Simulation summary

Calculations on Ga<sub>2</sub>Au<sub>5</sub>Ag (I4/mmm, #139) with PBEsol (remark: without LO-TO splitting) yield a highest zone-center phonon frequency of 174 cm-1.